Calculated properties

Compound; Symmetry; System; Functional; Remark; Result
CCN* → C2* + N* on Rh(111); -; -; r2SCAN+rVV10//rev-vdW-DF2; "not checked against measurements; the slab's lower magnetic state isn't used"; reaction energy (each species adsorbed separately) -0.06 eV
MoO2Cl2 adsorbed on the clean Cu(111) surface; -; adsorbed without dissociation, 1.14/nm²; r2SCAN+rVV10; "partly dissociated, with a bond stretched by over 18%; at best metastable, as a reacted form is lower in r2SCAN+rVV10"; "deformation energy of the surface 0.18 eV; deformation energy of the adsorbate 3.13 eV; interaction energy of the deformed adsorbate and surface -4.77 eV; nonlocal dispersion term of the adsorption energy -0.60 eV; zero-point energy change on adsorption -0.02 eV; highest harmonic wavenumber of the adsorbate 989 cm-1"
α-cristobalite SiO2(101) surface with a single-silanol density of 4.9 nm⁻²; -; "reaction In-O-H* + HfCl4 → In-O-HfCl3* + HCl (next cycle's ligand exchange; following O-H* + InMe3 → O-InMe2* + CH4 and then O-InMe2* + H2O → O-InMe(OH)* + CH4 and then O-InMe(OH)* + H2O → O-In(OH)2* + CH4; the grafted In is bonded to one O and one OH of the surface), lateral cell area of 1.63 nm²"; ωB97M-V//r2SCAN+rVV10; not checked against measurements; "adsorption energy before reaction (negative if bound) -2.22 eV; reaction energy (from the separated reactants to the separated products) -0.59 eV; reaction energy (from the separated reactants to the separated products, at the best site found) -0.71 eV; reaction energy (from the separated reactants to the adsorbed products, before desorption) -0.94 eV; desorption energy of the gaseous product 0.35 eV"
aqueous reaction Si(NH2)3-N(SiH3)2 + F⁻ + NH4⁺ (Si–N cleavage, silicon nitride cluster model); -; associative reaction path, 1 M etchant as a preformed complex, 3 added explicit waters; ωB97M-V/SMD//B3LYP-D4; this method missed its lab check; "electronic energy of the third intermediate relative to the separated reactants (adduct) -100.4 kJ/mol; electronic energy of the fourth transition state relative to the separated reactants (Si-N breaks) -21.5 kJ/mol; electronic energy of the product complex relative to the separated reactants -102.3 kJ/mol"
gas-phase electron-impact dissociative ionization e + Ga(O2CH)2 → Ga(O2CH)⁺ + O2CH + 2e; -; -; PBE0-D3(BJ)//ωB97X-D3(BJ); not checked against measurements; thermochemical threshold energy at 0 K 11.50 eV
amorphous oxide with a metal composition of In:Ga:Zn = 2:3:1; -; "In atom (bonded to 6 O; to 5 O without the defect; 3.58 Å from the defect) at an O vacancy holding two H (charge 0; as two H on metals; the missing O was bonded to 2 In, 1 Ga and 1 Zn; nearest metals In at 1.8 Å, Ga at 2.1 Å, Zn at 2.4 Å, In at 2.4 Å and In at 3.4 Å)"; DFT (r2SCAN); "not checked against measurements; a learned potential made the glass; with the core hole its sign may differ"; "initial-state In 1s binding-energy shift (relative to its element's mean in the defect-free film) 0.04 eV; initial-state In 1s binding-energy shift (relative to the same atom without the defect) 0.08 eV"
fully H-covered 4H-SiC(0001) with one adatom on each top Si site; -; reaction Mo(CO)6 → Mo(CO)5* + CO, 0.98 nm² surface unit cell, gas-phase pressure of 10 Pa; transition-state theory on HSE06-D3(BJ)//r2SCAN+rVV10; "r2SCAN+rVV10 missed its lab check on sticking probabilities; on the hexagonally stacked one of this polytype's two terraces; the saddle may be that of another motion"; "log10 of the net rate per site in s⁻¹, ignoring competing reactions (150 °C) -11.8; log10 of the net rate per site in s⁻¹, ignoring competing reactions (250 °C) -9.3; log10 of the net rate per site in s⁻¹, ignoring competing reactions (350 °C) -7.6; log10 of the net rate per site in s⁻¹, ignoring competing reactions (450 °C) -6.3"
gas-phase reaction Pt(MeCp)Me3 + H2O → PtMe3(OH) + MeCpH; -; -; ωB97M-V//PBE0-D3(BJ); "not checked against measurements; a structure keeps a stray imaginary mode"; "reaction enthalpy at 298 K 165.0 kJ/mol; Gibbs energy of reaction at 298 K and 1 bar 153 kJ/mol; Gibbs energy of reaction at 500 K and 1 bar 146 kJ/mol; Gibbs energy of reaction at 700 K and 1 bar 138 kJ/mol"
diamond cubic silicon; -; complex formed by B at a substitutional site and an interstitial O atom, charge -1, atom: Si with 1 O at 1.62 Å, 1 B at 2.03 Å and 2 Si at 2.38 Å, 1.6 Å from the defect; r2SCAN ΔSCF; "such values missed their lab check; one k-point can split like atoms by about 0.3 eV; the frozen core may make Si's shifts 10 to 20% too large"; "core-level Si 2p binding-energy shift (relative to the perfect crystal) 0.23 eV; initial-state part of the Si 2p shift (relative to the perfect crystal) -0.12 eV; final-state (screening) part of the Si 2p shift (relative to the perfect crystal) 0.35 eV"
dissociation step *Mo(C6H6)2 → *Mo(C6H6) + *C6H6 on H/Mo(110) with 11.4 H atoms per nm² already on the surface; -; lateral cell area: 1.75 nm²; harmonic transition-state theory on optB88-vdW//rev-vdW-DF2; "the same calculation in rev-vdW-DF2 missed its lab check on clean surfaces' barriers; any barrier to entering the layer is left out; DFT didn't follow the whole path; may be too fast, as any rise to the separated fragments isn't counted"; log10 of the reaction probability per collision from the gas (300 °C, if the layer doesn't block it) -0.2
Cu_N in free-standing monolayer h-BN; -; -; r2SCAN+rVV10; such values missed their lab check; "transition level above valence band (+2/+1) -1.22 eV; transition level relative to the vacuum level (+2/+1) -7.26 eV; transition level above valence band (+1/0) 1.17 eV; transition level relative to the vacuum level (+1/0) -4.88 eV; transition level above valence band (0/-1) 4.43 eV; transition level relative to the vacuum level (0/-1) -1.61 eV"
aqueous oxidation of the Si-C bond of SiF3-CH3 (a cluster model of a low-k organosilicate) by peracetic acid; -; 3 additional explicit water molecules, 1 M etchant, stepwise oxidation; ωB97M-V/C-PCM//B3LYP-D4; "this method missed its lab check; probably too high, as this functional overestimates saddles with a long O-O bond"; "Gibbs energy barrier at 25 °C (largest rise from the reactants or any minimum reached first) 158.1 kJ/mol; log10 of the Eyring rate per bond in s⁻¹ (25 °C, 1 mol/L of etchant) -14.9"
amorphous oxide with a metal composition of In:Ga:Zn = 5:1:6; -; "Ga atom (bonded to 4 O; 3.91 Å from the defect) at an O vacancy holding two H (charge 0; as two H on metals; the missing O was bonded to 1 In and 3 Zn; nearest metals Zn at 1.9 Å, Zn at 1.9 Å, In at 2.1 Å, Zn at 2.2 Å and In at 3.6 Å)"; HSE06 on r2SCAN geometries; "such values missed their lab check; a learned potential made the glass"; quadrupole coupling C_Q of ⁷¹Ga -21.3 MHz
aqueous cleavage of the Si-As bond of Si(OH)3-AsH2 (a cluster model of arsenic-doped silicon) by F⁻; -; microsolvated by 3 extra waters, 1 mol/L etchant, associative route; ωB97M-V/SMD//B3LYP-D4; this method missed its lab check; "Gibbs energy barrier at 25 °C (largest rise from the reactants or any minimum reached first) 38.8 kJ/mol; log10 of the Eyring rate per bond in s⁻¹ (25 °C, 1 mol/L of etchant) 6.0; log10 of the second-order Eyring rate constant per bond in L mol⁻¹ s⁻¹ (25 °C, dilute limit) 6.0"
amorphous oxide with a metal composition of In:Ga:Zn = 1:1:2; -; "Zn atom (bonded to 4 O; 3.01 Å from the defect) at an O vacancy holding one H (charge -1; as H on metal; the missing O was bonded to 2 Ga and 1 Zn; nearest metals Ga at 1.6 Å, Zn at 2.0 Å, In at 3.0 Å, Zn at 3.2 Å and Zn at 3.4 Å)"; DFT (r2SCAN); "such values missed their lab check; a learned potential made the glass; it may ionize in a larger cell; metals trap two of the electrons, and in HSE06 such forms are almost never as stable as charge +1; includes a lasting rearrangement of the glass"; "quadrupole coupling C_Q of ⁶⁷Zn 31.9 MHz; field-gradient asymmetry η 0.59"
InGaZnO4 (R3m) with Al on 4% of the In sites (4.9×10²⁰ cm⁻³); -; crystal with Ga and Zn in separate layers, periodic array of neutral dopants, at the undoped r2SCAN lattice, no spin-orbit coupling; TASK on r2SCAN geometries; not checked against measurements; dopant scattering potential for electrons (rms matrix element times cell volume, between states 0.50 Å⁻¹ apart and 0.80 eV from the band edge) 38 eV Å³
oxygen vacancy in 1:3:6 amorphous In-Ga-Zn oxide (In:Ga:Zn cation ratio); -; simulation cell of 154 atoms, sample ID 4; hybrid DFT (HSE06); "a learned potential made the glass; not checked against measurements; the RPA puts such levels lower in energy; corrected for the glass's own relaxation"; transition level below conduction band (+2/0, between each charge's most stable site) 0.05 eV
Gd-doped tetragonal (P42/nmc) Hf0.5Zr0.5O2 with Gd on 6.25% of cation sites and compensating vacancies on 1.56% of O sites; -; film constrained in plane to the (111) net of the polar phase, biaxially strained by -3%, own lowest-energy orientation, alloy modeled by one Hf15Zr15Gd2O63 SQS; HSE06 on r2SCAN+rVV10 geometries; "the same calculation in r2SCAN+rVV10 missed its lab check; the tetragonal cell is distorted, and is tetragonal only on average"; energy relative to the polar Pca21 film -48.4 meV per formula unit
amorphous oxide with a metal composition of In:Ga:Zn = 4:2:3; -; O atom (bonded to 1 In, 1 Ga and 2 Zn at 1.89 to 2.20 Å), pristine structure from quench run 1; HSE06 on r2SCAN geometries; "such values missed their lab check; a learned potential made the glass"; quadrupole coupling C_Q of ¹⁷O 3.18 MHz
a-C:H (36 at.% H, C96H54); -; one H2 molecule, at the migration bottleneck of one glass model, centred 1.69 Å from the nearest atom before gas insertion, tightest contact 1.77 Å from guest H to host H; r2SCAN on r2SCAN+rVV10 geometries; "the same calculation in r2SCAN+rVV10 missed its lab check on average over such films; the glass is a bond-switching model"; "barrier to permeation (highest point of the easiest path through the glass, relative to the free gas) 0.71 eV; barrier to diffusion (highest point of the easiest path through the glass, relative to the lowest site) 0.71 eV"
W5Si3 (pentatungsten trisilicide); I4/mcm; vacant W site, W 4b site; RPBE + dilute-defect thermodynamics; not checked against measurements; effective formation energy at low temperature (stoichiometric crystal) 0.38 eV
the reaction Ni(CH3C(O)CC(CH3)O)* → Ni* + CH3C(O)CC(CH3)O* on Al/Ni-terminated NiAl(110); -; -; harmonic transition-state theory on RPBE//rev-vdW-DF2; no saddle was found on the path; "log10 of the forward rate constant in s⁻¹ (200 °C) 9.0; log10 of the forward rate constant in s⁻¹ (300 °C) 9.8; log10 of the forward rate constant in s⁻¹ (400 °C) 10.5; log10 of the backward rate constant in s⁻¹ (300 °C, per site at unit coverages) 10.3"
amorphous indium zinc oxide with an atomic In:Zn ratio of 1:3; -; "O atom (neighbours Zn at 1.94 Å (which has 4 O), Zn at 1.94 Å (3 O), Zn at 1.99 Å (4 O), In at 2.13 Å (5 O); 3.09 Å from the defect) at an O vacancy holding one H (charge -1; as H on metal; the missing O was bonded to 1 In and 3 Zn; nearest metals Zn at 1.5 Å, Zn at 1.8 Å, In at 2.0 Å, Zn at 2.5 Å and Zn at 3.1 Å)"; LAK on r2SCAN geometries; "such values missed their lab check; a learned potential made the glass; it may ionize in a larger cell; metals trap two of the electrons, and in HSE06 such forms are almost never as stable as charge +1"; "quadrupole coupling C_Q of ¹⁷O -1.78 MHz; field-gradient asymmetry η 0.41"
fluorinated monoclinic HfO2(-111) surface at a F coverage of 18.3 nm⁻²; -; reaction Hf* + F* + HI(g) → HfI* + HF(g) at a top Hf atom (originally bonded to already come out onto the surface, 6.3 Å from its site, and has 6 F), 1.31 nm² cell of a rebuilt version of the surface; HSE06-D3(BJ)//r2SCAN+rVV10; "not checked against measurements; the surface has many rebuilt forms, and lower ones may exist; the surface is metastable, as it has a lower form"; reaction energy of the ligand's uptake 0.24 eV